Calculated properties

germanium (Fd-3m), F interstitial at the Lomer dislocation, Burgers vector 1/2⟨110⟩, line along ⟨110⟩, glide plane (001), core structure: 5/7 ring, one defect per 16.1 Å of line | r2SCAN (remark: the crystal between the cell's cores is strongly sheared) | distance from F to its nearest atom (at the core, charge +1): 1.97 Å | Löwdin charge of F (at the core, charge +1): -0.45 e | distance of its best site from the core's centre (charge +1): 2.2 Å | excess Voronoi volume of its best site in the clean core (charge +1): 10.9 %